Calculated properties

HSE06//r2SCAN+rVV10 predicts that the reaction OH(surface) + HCl(g) → Cl(surface) + H2O(g) on hydroxylated monoclinic HfO2(001), with 7.6 bridging OH per nm², after replacing 0.9 OH per nm² by Cl (1.05 nm² cell) (remark: not checked against measurements) has an integral reaction energy at this coverage, averaged from zero coverage of 0.08 eV. HSE06 ΔSCF gives a Si atom (bonded to 3 N at 1.63 to 1.85 Å and 1 O at 1.69 Å; 1.6 Å from the defect's centre; 4.0 Å into the amorphous Si2N2O from the interface) at an N dangling bond (backed by two Si) (charge -1; 4.5 Å into the amorphous Si2N2O from the interface) in a stack of Si(001) with an overlayer of Si2N2O (remark: atoms' shifts narrowly missed their lab check; one small model of the interface; the frozen core made Si's shifts 12% too large in test molecules) a ΔBE (Si 2p, same atom, with defect minus without) of -1.55 eV. r2SCAN with HSE06 band edges gives substitutional arsenic on the oxygen site (As_{O}) in TiZrPb2O6 [R3m, no. 160] (on the 9b site with 1 Zr + 1 Ti + 1 Pb neighbours at a mean 2.19 Å) (remark: a further charge may be stable; this method missed its lab check) a highest stable defect charge state of 5 e and a lowest stable charge state of -1 e. r2SCAN ΔSCF on HSE06 geometries gives an O atom (bonded to 1 H at 0.98 Å, 1 Al at 2.01 Å and 1 In at 2.12 Å; bonded to the added H; 0.7 Å into the amorphous In3GaZn2O8 from the interface) at an O vacancy with added 2 H (charge +2; 2.0 Å into the amorphous In3GaZn2O8 from the interface) in a stack of amorphous Al2O3 on amorphous In3GaZn2O8 (remark: atoms' shifts narrowly missed their lab check; one small model of the interface; includes a wider rearrangement of the stack; the passivant doesn't stay bonded at the defect) a ΔBE (O 1s, same atom, with defect minus without) of 1.90 eV. RPBE//rev-vdW-DF2 gives CF3C(O)O* → CF2C(O)O* + F* on Rh(211) (remark: not checked against measurements) a ΔEr (each adsorbed species calculated separately) of 0.43 eV. CCSD(T)//ωB97X-D3(BJ) predicts that the gas-phase dissociative ionization e⁻ + SnMe(NH2)3 → SnMe(NH2)2⁺ + NH2 + 2 e⁻ (remark: not checked against measurements) has a thermochemical threshold at 0 K of 9.55 eV. PBE0-D3(BJ)//ωB97X-D3(BJ) gives gaseous SnHMe (name: hydrido(methyl)tin) (remark: not checked against measurements) a vertical ionization energy of 8.32 eV, an adiabatic ionization energy (rearranged cation) of 7.15 eV, an EA_v of 0.91 eV, an adiabatic electron affinity EA_ad of 0.99 eV and an anion vertical detachment energy of 0.98 eV. r2SCAN-D4//PBE0-D3(BJ) predicts that the gas-phase reaction CuCl(py) → CuCl + pyridine (py: pyridine) (remark: this method missed its lab check) has a bond-breaking enthalpy at 298 K of 212.6 kJ mol⁻¹.